First-principles data

Within RPBE, Be (P63/mmc) (in shear on (0001) along [1-100], other stresses relaxed) is found to have a shear force per unit deformed area at 1.4% shear strain of 2.25 GPa, a shear force per unit deformed area at 3.5% shear strain of 5.56 GPa, a shear force per unit deformed area at 7% shear strain of 10.7 GPa, a shear force per unit deformed area at 10.5% shear strain of 14.7 GPa, a shear force per unit deformed area at 12.2% shear strain of 15.9 GPa and a shear force per unit deformed area at 14% shear strain of 16.4 GPa.

An ordered alloy with Sb on 1 of 8 N sites in AlN (P63mc) (wurtzite structure, neutral Al8N7Sb cell of symmetry P3m1, in shear on (10-10) along [-12-10], other stresses relaxed) was studied in r²SCAN, where its shear force per unit deformed area at 1.4% shear strain equals 1.27 GPa, its shear force per unit deformed area at 3.5% shear strain equals 3.17 GPa, its shear force per unit deformed area at 7% shear strain equals 6.08 GPa, its shear force per unit deformed area at 10.5% shear strain equals 8.44 GPa, its shear force per unit deformed area at 14% shear strain equals 9.69 GPa and its shear force per unit deformed area at 17.5% shear strain equals 9.71 GPa.

wolfram (Pm-3n) (A15 structure, in shear on (001) along [010], other stresses relaxed) was studied in PBEsol, where its shear force per unit deformed area at 21% shear strain equals 20.4 GPa, its shear force per unit deformed area at 24.5% shear strain equals 22.2 GPa, its shear force per unit deformed area at 28% shear strain equals 22.6 GPa, its shear force per unit deformed area at 31.5% shear strain equals 22.8 GPa, its shear force per unit deformed area at 35% shear strain equals 22.9 GPa and its shear force per unit deformed area at 38.5% shear strain equals 22.7 GPa.

cobalt monosilicide (P213) (B20 structure, in shear on (001) along [010], other stresses relaxed) was studied in PBEsol, where its shear force per unit deformed area at 16.6% shear strain equals 16.0 GPa, its shear force per unit deformed area at 17.5% shear strain equals 15.8 GPa and its shear force per unit deformed area at 21% shear strain equals 10.9 GPa.

ruthenium metal (Fm-3m) (in shear on (111) along [1-10], other stresses relaxed) was studied in RPBE (remark: past the first instability in r2SCAN), where its shear force per unit deformed area at 10.5% shear strain equals 14.9 GPa, its shear force per unit deformed area at 14% shear strain equals 19.2 GPa, its shear force per unit deformed area at 17.5% shear strain equals 22.3 GPa, its shear force per unit deformed area at 21% shear strain equals 23.8 GPa and its shear force per unit deformed area at 24.5% shear strain equals 22.9 GPa.

intermetallic Cu3Sn (Pmmn) (D0a structure, axes b < c < a, in shear on (010) along [100], other stresses relaxed) was studied in RPBE, where its shear force per unit deformed area at 1.4% shear strain equals 0.69 GPa, its shear force per unit deformed area at 3.5% shear strain equals 1.64 GPa, its shear force per unit deformed area at 7% shear strain equals 2.93 GPa, its shear force per unit deformed area at 10.5% shear strain equals 3.99 GPa, its shear force per unit deformed area at 14% shear strain equals 4.37 GPa and its shear force per unit deformed area at 16.3% shear strain equals 4.42 GPa.

cadmium(II) selenide (P63mc) (wurtzite structure, in shear on (10-10) along [-12-10], other stresses relaxed) was studied in PBEsol, where its shear force per unit deformed area at 1.4% shear strain equals 0.23 GPa, its shear force per unit deformed area at 3.5% shear strain equals 0.50 GPa, its shear force per unit deformed area at 7% shear strain equals 0.96 GPa, its shear force per unit deformed area at 10.5% shear strain equals 1.38 GPa, its shear force per unit deformed area at 14% shear strain equals 1.71 GPa and its shear force per unit deformed area at 17.5% shear strain equals 1.96 GPa.

titania (I41/amd) (anatase structure, in shear on (010) along [100], other stresses relaxed) was studied in PBEsol, where its shear force per unit deformed area at 1.4% shear strain equals 0.85 GPa, its shear force per unit deformed area at 3.5% shear strain equals 2.12 GPa, its shear force per unit deformed area at 7% shear strain equals 4.25 GPa, its shear force per unit deformed area at 10.5% shear strain equals 6.39 GPa and its shear force per unit deformed area at 14% shear strain equals 8.53 GPa.

Within RPBE, molybdenum monophosphide (P-6m2) (WC-type structure, in shear on (10-10) along [-12-10], other stresses relaxed) is found to have a shear force per unit deformed area at 21% shear strain of 14.5 GPa, a shear force per unit deformed area at 22.8% shear strain of 14.1 GPa and a shear force per unit deformed area at 24.5% shear strain of 13.5 GPa.

Within PBEsol, SiC (P63mc) (6H polytype, in shear on (10-10) along [-12-10], other stresses relaxed) is found to have a shear force per unit deformed area at 1.4% shear strain of 2.65 GPa, a shear force per unit deformed area at 3.5% shear strain of 6.59 GPa, a shear force per unit deformed area at 7% shear strain of 12.9 GPa, a shear force per unit deformed area at 10.5% shear strain of 18.7 GPa, a shear force per unit deformed area at 14% shear strain of 23.8 GPa and a shear force per unit deformed area at 17.5% shear strain of 27.7 GPa.

Within r²SCAN, ruthenium oxide (P42/mnm) (rutile-type structure, in shear on (001) along [010], other stresses relaxed) is found to have a shear force per unit deformed area at 21% shear strain of 25.0 GPa, a shear force per unit deformed area at 24.5% shear strain of 28.6 GPa, a shear force per unit deformed area at 28% shear strain of 31.9 GPa, a shear force per unit deformed area at 31.5% shear strain of 34.6 GPa, a shear force per unit deformed area at 33.7% shear strain of 35.6 GPa and a shear force per unit deformed area at 35% shear strain of 35.6 GPa.

Within RPBE, ZrN (Fm-3m) (in shear on (001) along [100], other stresses relaxed) is found to have a shear force per unit deformed area at 21% shear strain of 24.8 GPa, a shear force per unit deformed area at 24.5% shear strain of 27.4 GPa, a shear force per unit deformed area at 28% shear strain of 28.5 GPa, a shear force per unit deformed area at 31.5% shear strain of 28.0 GPa and a shear force per unit deformed area at 35% shear strain of 24.8 GPa.